{"formula": "Nb7B4C4", "sg": "Immm", "case": "r2SCAN structure, axes a < b < c", "xc": "PBEsol", "ballistic conductance per area (across the (111) plane) [×10¹⁵ S/m²]": 0.429}
{"formula": "La3Rh4Ge4", "sg": "Immm", "case": "r2SCAN structure, axes a < b < c", "xc": "HSE06", "ballistic conductance per area (across the (111) plane) [×10¹⁵ S/m²]": 0.351}
{"formula": "Ni₃Sn₄", "sg": "C2/m", "xc": "RPBE", "remark": "not checked against measurements", "ballistic conductance per area (across the (001) plane) [×10¹⁵ S/m²]": 0.472, "ballistic conductance per area (across the (100) plane) [×10¹⁵ S/m²]": 0.419, "ballistic conductance per area (across the (010) plane) [×10¹⁵ S/m²]": 0.609, "ballistic conductance per area (across the (110) plane) [×10¹⁵ S/m²]": 0.591, "ballistic conductance per area (across the (101) plane) [×10¹⁵ S/m²]": 0.417, "ballistic conductance per area (across the (011) plane) [×10¹⁵ S/m²]": 0.587}